Computed values

RPBE at r2SCAN's lattice gives substitutional C on the Al site complexed with substitutional Cl on the O site in alpha-aluminum(III) oxide (charge +2, C1 symmetry, local vibrational mode: the highest of 3, mainly a stretch of O-C) (remark: its lab check passed, but had no case like this) a harmonic wavenumber of 1447 cm-1.